OFR2 run on C10H10F4N2Zn (space group P21/c) (remark: doubtful: it includes the strain energy of another functional's geometry) finished: formation energy = -0.48 eV per atom
MS1 run on Li4YSc3Te8 (space group C2/m) (remark: doubtful: it includes the strain energy of another functional's geometry) finished: formation energy = -1.27 eV per atom
AM05 run on NaRuO3 (space group R-3c) (remark: not the ground state; doubtful: it includes the strain energy of another functional's geometry) finished: formation energy = -1.24 eV per atom
MACE-MPA-0+D3(BJ) (machine-learned potential) run on CdHgZn4Se6 (space group P3m1) finished: formation energy = -0.56 eV per atom
PET-MAD-S 1.6 (machine-learned potential) run on ZrAl6 (space group Fm-3m) finished: formation energy = -0.21 eV per atom
GGA-PBEsol run on Sr4TiGeO8 (space group Cmmm) finished: formation energy = -2.89 eV per atom
BLYP run on RuTi3Al4 (space group P4/mmm) (remark: doubtful: it includes the strain energy of another functional's geometry) finished: formation energy = -0.41 eV per atom
r²SCAN run on Ni3CoSn3 (space group Cm) (remark: doubtful: it includes the strain energy of another functional's geometry) finished: formation energy = 0.02 eV per atom
HSE run on Ni3Sn (space group Fm-3m) (remark: doubtful: it includes the strain energy of another functional's geometry) finished: formation energy = -0.16 eV per atom [experimental value: Ni3Sn (P63/mmc): formation enthalpy -97.3 kJ/mol, or -0.252 eV/atom (298 K)]
PET-MAD-S 1.6 (machine-learned potential) run on AlGa4PAs4 (space group R3m) finished: formation energy = -0.49 eV per atom
GGA-PBEsol run on In4GaP4As (space group I-4m2) finished: formation energy = -0.22 eV per atom
r2SCAN-L run on Ca2Ag (space group I4/mmm) (remark: doubtful: it includes the strain energy of another functional's geometry) finished: formation energy = -0.19 eV per atom
r²SCAN run on Ta4CrFe3 (space group I4/mmm), I4/mmm ordered phase, 50% dissimilar pairs (remark: doubtful) finished: formation energy = -0.01 eV per atom
GAM run on SnZn4Se5 (space group I4/mmm) (remark: doubtful: it includes the strain energy of another functional's geometry) finished: formation energy = -0.09 eV per atom
HSE run on Pd5ZnBi (space group P4/mmm) (remark: doubtful: it includes the strain energy of another functional's geometry) finished: formation energy = -0.46 eV per atom
HSE06+D3(BJ) run on InSH (space group Pm) (remark: doubtful: it includes the strain energy of another functional's geometry) finished: formation energy = -0.43 eV per atom